First-principles data

Task: estimate the evGW@r²SCAN result for BeZnTe2 [P-4m2].
Answer: calculated E<sub>g</sub>^dir 2.968 eV